{"compound": "Cu2F8GaSr", "space_group": "No. 2", "method": "r²SCAN+U", "shortest Ga–F distance [Å]": 1.88, "shortest Cu–F distance [Å]": 1.95, "shortest Sr–F distance [Å]": 2.38}
{"compound": "AlGe2Sr2", "space_group": "No. 12", "method": "DFT-r2SCAN", "ρλ product along the least favorable axis [×10⁻¹⁶ Ω m²]": 50.1}
{"compound": "perovskite-type BPrRh3", "method": "DFT-r2SCAN", "Pr 5d partial density of states at the Fermi level per eV per Pr atom": 0.079, "Rh 4d partial density of states at the Fermi level per eV per Rh atom": 0.83, "B 2p partial density of states at the Fermi level per eV per B atom": 0.031}
{"compound": "Mg3Co4Si4", "space_group": "I-43m", "method": "DFT-r2SCAN", "ε2 at 0.5 eV excluding the intraband (Drude) term": 33, "ε2 at 0.75 eV excluding the intraband (Drude) term": 22, "ε2 at 1 eV excluding the intraband (Drude) term": 37, "ε2 at 1.25 eV excluding the intraband (Drude) term": 18, "ε2 at 1.5 eV excluding the intraband (Drude) term": 12, "ε2 at 2 eV excluding the intraband (Drude) term": 11}
{"compound": "Ba2SrSbN", "space_group": "P4/mmm", "method": "r²SCAN+rVV10", "solar absorptance at zero transmittance [%]": 70, "T_vis of a 10 nm film [%]": 52, "width of the hyperbolic frequency range [eV]": 0.00, "mean imaginary dielectric constant ε₂ due to interband transitions at wavelengths of 800 to 2500 nm": 1.8}
{"compound": "FeNb2Si2", "space_group": "No. 71", "method": "DFT-r2SCAN", "ρλ product along the least favorable axis [×10⁻¹⁶ Ω m²]": 22.8, "spin polarisation of the current [%]": -20}
{"compound": "CaYRh4Ge4", "space_group": "P4/mmm", "method": "DFT-r2SCAN", "remark": "metallic, and in good metals electrons carry most of the heat", "Pugh's ductility index (B/G)": 1.91, "vl [km s⁻¹]": 5.28, "vt [km s⁻¹]": 2.93, "average acoustic velocity [km s⁻¹]": 3.27, "Debye characteristic temperature [K]": 374, "glass limit of κ_lat [W/(m K)]": 0.92}
{"compound": "Cu2Ni6Pt", "space_group": "No. 12", "method": "DFT-r2SCAN", "Drude plasma frequency [eV]": 5.12, "RMS Fermi velocity [×10⁵ m/s]": 3.36, "λ × ρ0 [×10⁻¹⁶ Ω m²]": 9.27, "plasma frequency along the direction where it is lowest [eV]": 4.84, "maximum Drude plasma frequency [eV]": 5.41, "ρλ product along the best axis [×10⁻¹⁶ Ω m²]": 7.99}
{"compound": "C12H10N4O6", "space_group": "No. 15", "method": "r²SCAN+rVV10", "shortest C–H distance [Å]": 1.08, "shortest O–N distance [Å]": 1.22, "closest C–C contact distance [Å]": 1.37}
{"compound": "LiLaBi", "space_group": "P63/mmc", "method": "r²SCAN+rVV10", "lightness (L*)": 71, "a*": -6, "color parameter b*": 2, "CIE 1976 a,b chroma": 6}
{"compound": "Ag2GeMg", "space_group": "No. 123", "method": "DFT-r2SCAN", "atomic volume [Å³ per atom]": 17.6}
{"compound": "Hf3S", "space_group": "No. 63", "method": "DFT-r2SCAN", "Vzz at the S nucleus [×10²¹ V/m²]": -2.73, "asymmetry parameter of the electric field gradient at S": 0.79, "magnitude of CQ(S) [MHz]": 4.58, "position of the highest-frequency peak in the sulfur NQR spectrum [MHz]": 2.52}
{"compound": "H2K2Po", "space_group": "No. 15", "method": "r²SCAN+rVV10 shifted to the HSE06 gap", "refractive index in the long-wavelength limit": 1.97, "electronic dielectric constant": 3.89, "index of refraction n for 589 nm light": 2.10, "zero-frequency electronic birefringence Δn(0)": 0.042, "birefringence Δn at 589 nm": 0.058, "Abbe number": 9.5}
{"compound": "K4Np3S8", "space_group": "No. 166", "method": "r²SCAN+rVV10", "electron mass m* in the basal (ab) plane [m_0]": 37}
{"compound": "Cr4ScTa", "space_group": "No. 216", "method": "DFT-r2SCAN", "Sc 3d electron count per atom (filled states)": 1.9, "barycentre of the filled part of the Sc 3d band referenced to the Fermi energy [eV]": -1.57, "Ta 5d electron count per atom (filled states)": 4.0, "barycentre of the filled part of the Ta 5d band referenced to the Fermi energy [eV]": -1.75, "Cr 3d electron count per atom (filled states)": 5.2, "barycentre of the filled part of the Cr 3d band referenced to the Fermi energy [eV]": -1.67}
{"compound": "YCu2In", "space_group": "Pmma", "method": "DFT-r2SCAN", "unscreened plasma energy of the conduction electrons [eV]": 3.97, "smallest principal value of unscreened ħω_p [eV]": 3.32, "lowest plasmon excitation energy [eV]": 12.65, "−ε1/ε2 at 633 nm": 0.19, "solar absorptance at zero transmittance [%]": 40, "T_vis of a 10 nm film [%]": 27}